Computed values

Nb6SiC2N3 [Amm2] was studied in r²SCAN, where its mean atomic volume equals 12.1 Å³ per atom.
the (110) ZrGeTe$_{4}$ surface [Cmc2$_{1}$, #36] (7.7 Å thick film) was studied in r²SCAN, where its specific surface energy equals 0.57 J/m².
Within GGA-PBEsol, FeCoNi2 [P4mm] is found to have a magnetization M of 1.36 μB per atom.
As measured, In2HgTe4 (I-42m) has a band gap of 0.9 eV (defect stannite, single crystal, 300 K, direct, E perpendicular to c, electroreflectance). defect stannite In$_{2}$HgTe$_{4}$ was studied in GGA-PBEsol, where its theoretical energy band gap equals 0.40 eV.
Experiment gives ZrO2 (tetragonal, P42/nmc) a mean surface energy of 0.9 J/m² (powder, nanostructure, surface enthalpy, nanocrystalline, area from XRD crystallite size, oxide melt solution calorimetry). Within GGA-PBEsol, the (100) surface of ZrO2 [P42/nmc] (7.2 Å film) is found to have a specific surface energy of 1.10 J/m².
Within GGA-PBEsol, the (11-20) Mg$_{4}$TeSe$_{3}$ surface [R3m, #160] (10.8 Å thick film) is found to have a conduction band minimum below the vacuum level of 3.54 eV.
A (001)-oriented surface of manganese cobalt oxide Mn$_{2}$CoO$_{3}$ [Immm, #71] (8.9 Å thick film) was studied in GGA-PBE (remark: doubtful: it includes the strain energy of another functional's geometry), where its specific surface energy equals 1.48 J/m².
A sheet of FePTe3 [C2/m] (1 layer) was studied in rev-vdW-DF2, where its ionization potential equals 4.94 eV.
The (001) surface of Ni3Sn4 [C2/m] (14.9 Å film) was studied in GGA-PBE, where its E$_{vac}$ − E$_{F}$ equals 4.05 eV.
Within DFT-LDA, the tungsten molybdenum telluride WMoTe$_{4}$ [Cm, #8] is found to have a m$_{h}$* (harmonic average over directions) of 1.454 m_e.
Measurements on Ta2O5 (phase not stated) find an electron affinity of 3.3 eV. Within r²SCAN, a (010)-oriented surface of ditantalum pentoxide (Ta$_{2}$O$_{5}$) [Cmmm, #65] (19.7 Å thick film) is found to have a conduction band minimum below the vacuum level of 4.59 eV.
1T-PtSe2 [P-3m1] was studied in rev-vdW-DF2, where its average DOS within approximately ±0.2 eV of the Fermi level equals 0.278 states/eV per atom and its average Fermi velocity equals 4.367 10⁵ m/s.
intermetallic Fe$_{3}$Sn [Fm-3m, #225] was studied in MACE-MPA-0 (machine-learned potential) (remark: without LO-TO splitting), where its highest optical phonon frequency at Γ equals 225 cm-1.
Bi2Sb2S3Te3 [C2/m] was studied in MACE-MPA-0+D3(BJ) (machine-learned potential), where its formation energy from the elements equals -0.28 eV per atom.
Within GGA-PBE, the (100) surface of RhGe [Pnma] (11.3 Å film) (remark: doubtful: it includes the strain energy of another functional's geometry) is found to have a specific surface energy of 1.94 J/m².
Within GGA-PBEsol, the titanium chromium hydride TiCrH [Amm2, #38] is found to have a theoretical energy band gap of 0.00 eV.
Within r²SCAN, Ti$_{2}$RbCP [P4mm, #99] (remark: doubtful) is found to have an elastic stiffness coefficient c$_{11}$ of 135.8 GPa, an elastic stiffness coefficient c$_{12}$ of 65.07 GPa, an elastic stiffness coefficient c$_{13}$ of 15.22 GPa, an elastic stiffness coefficient c$_{33}$ of 60.23 GPa and an elastic stiffness coefficient c$_{44}$ of 0.22 GPa.
Experimentally, Ba0.5Sr0.5TiO3 (alloy, Pm-3m) has an optical gap of 3.05 eV (film, spin-coated at 5500 rpm on Si(100), annealed 850 C, reflectance Tauc plot). Within PBEsol+U, BST 50/50 (BaSrTi$_{2}$O$_{6}$) [I4mm, #107] is found to have a theoretical energy band gap of 1.99 eV.
A Bi$_{Ge}$ center (site 1 of 2) in Ge$_{3}$TiO$_{8}$ [C2/m, #12] (doped with 11.1% bismuth) was studied in r²SCAN, where its cell parameter a equals 9.024 angstrom, its b-axis lattice constant equals 5.932 angstrom, its length of lattice vector c equals 4.515 angstrom, its ⟨d⟩ from the doped site to its 6 NNs equals 2.152 angstrom and its relative variation of the volume per atom equals 4.535 %.
A neutral O vacancy (site 2 of 8) in MgZnO2 [P3m1] (48-atom cell, from the pure elements) was studied in GGA-PBE (remark: doubtful: it includes the strain energy of another functional's geometry), where its ΔE$_{f}$ equals 3.35 eV.
Within DFT-LDA, a (11-20)-oriented surface of cobalt monoaluminide (CoAl) [P-6m2, #187] (4.1 Å thick film) (remark: doubtful) is found to have a spin polarization near the Fermi level of -53.81 %.
Within GGA-PBE, the cesium silver gallium chloride Cs$_{2}$AgGaCl$_{6}$ [P-3m1, #164] is found to have a cell parameter a of 7.382 angstrom, a length of lattice vector c of 6.729 angstrom, a D$_{calc}$ of 3.431 g cm⁻³, an average distance from each atom to its closest neighbor of 2.708 angstrom and a shortest interatomic distance of 2.419 angstrom.
Within MACE-MPA-0 (machine-learned potential), AlIn$_{3}$CdMgO$_{8}$ [R3m, #160] is found to have a mean atomic volume of 12.9 Å³ per atom.
Within GGA-PBE, a H$_{i}$[0] center in L12 Ru$_{3}$Nb (32-atom host supercell) is found to have a greatest distance moved by any host atom of 0.035 angstrom.
Within GGA-PBE, GaAlAsBi [R3m] is found to have a formation energy from the elements of -0.10 eV per atom.
Within r²SCAN, the yttrium aluminum nitride YAlN$_{2}$ [R3m, #160] is found to have a theoretical lowest direct bandgap of 2.894 eV.
The (001) surface of high-temperature clinoenstatite (MgSiO3) [C2/c] (9.9 Å film) was studied in rigid-ion Morse (force field), where its specific surface energy equals 1.55 J/m².
Within GGA-PBEsol, the (110) chalcopyrite silver thioaluminate surface (4.0 Å thick film) is found to have an average distance from each atom to its closest neighbor of 2.264 angstrom, a film thickness measured between the outermost atomic centers of 3.056 angstrom and a shortest interatomic distance of 2.207 angstrom.
Within MACE-MPA-0+D3(BJ) (machine-learned potential), a Te$_{Se}$ center (next to 4 Hg) in Zn$_{2}$HgS$_{2}$Se [P3m1, #156] (1 of 6 replaced) is found to have an energy of substitution of 0.43 eV.
An Al$_{Zn}$ center in ZnHgSTe [Pmm2, #25] (1 of 8 replaced) was studied in DFT-LDA, where its theoretical energy separation between the highest filled and lowest empty states equals 0.000 eV.
Within DFT-LDA, a (001)-oriented film of hafnium(IV) oxide (HfO$_{2}$) (roughly 8 Å in thickness, outermost Hf sites occupied by V) is found to have an ionization potential of 4.76 eV.
A sheet of Bi2Te3-type In2Te3 [R-3m] (1 layer) was studied in PBE+D3(BJ), where its average DOS within approximately ±0.2 eV of the Fermi level equals 0.392 states/eV per atom.